First-principles data

Calculations on Ca2CoIrO6 [P21/c] with r²SCAN yield an average cobalt spin moment with its induced spin polarisation included of 3.09 μB and an average iridium spin moment with its induced spin polarisation included of 2.51 μB.
Calculations on orthorhombic Ti₃Mn₄P₄ [No. 71] with r²SCAN yield an average manganese spin moment with its induced spin polarisation included of 2.01 μB.
Calculations on triclinic SrWF₆ [No. 2] with r²SCAN+U yield an average tungsten spin moment with its induced spin polarisation included of 2 μB.
With r²SCAN, we obtain for orthorhombic Na₂CoS₂ [No. 72] an average cobalt spin moment with its induced spin polarisation included of 2.71 μB.